When the orthorhombic Ti3CN2 (001) surface (#71) (9.0 Å film) is calculated with r2SCAN meta-GGA, the density of states within about 0.2 eV of the Fermi level is 0.461 states/eV per atom. We ran MS2 on a freestanding sheet of rhombohedral SnZnSSe (#160) (3 layers) (remark: doubtful) and found that its ionization energy is 4.93 eV. We ran DFT (PBE) on the neutral S vacancy (V_S) (site 1 of 5) in trigonal ordered WS1.25Se0.75 (#156) (36-atom cell) and found that its theoretical widest gap near the Fermi level is 0.462 eV and its theoretical gap between filled and empty levels is 0.462 eV. We ran PBE+D3(BJ) on monoclinic Al6Ga2Te3Se5 (#6) (remark: doubtful) and found that its mean electron effective mass is 0.44 m_e.